Calculated properties

r2SCAN meta-GGA run on Hf2N2S [P-3m1] (remark: without LO-TO splitting) finished: highest optical phonon frequency at Γ = 628 cm^-1
r2SCAN+D3(BJ) run on S2Te [R-3m], -1% biaxial strain in the (0001) plane (remark: without LO-TO splitting) finished: highest optical phonon frequency at Γ = 306 cm^-1
r2SCAN meta-GGA run on Pb6S3SeTe2 [C2/m], +3.6% shear strain between [010] and [100] (remark: without LO-TO splitting) finished: highest optical phonon frequency at Γ = 192 cm^-1
DFT (PBEsol) run on Th2NAsO [P3m1], +1% biaxial strain in the (0001) plane (remark: without LO-TO splitting) finished: highest optical phonon frequency at Γ = 487 cm^-1